According to hybrid DFT (HSE06), Pb substituting for Li in trigonal LN (remark: this charge state isn't settled) has a shortest Pb–O bond length, q = +3 of 2.09 Å, a displacement of Pb from the lattice site in charge state +3 of 0.09 Å, a shortest Pb–O bond length, q = +1 of 2.31 Å and a displacement of Pb from the lattice site in charge state +1 of 0.43 Å.
According to DFT (r2SCAN), Pb on Y's site in rhombohedral YOF (space group R-3m) has a shortest Pb–O bond length, q = +1 of 2.10 Å, a displacement of Pb from the lattice site in charge state +1 of 0.10 Å, a shortest Pb–O bond length, q = 0 of 2.26 Å and a displacement of Pb from the lattice site in charge state 0 of 0.08 Å.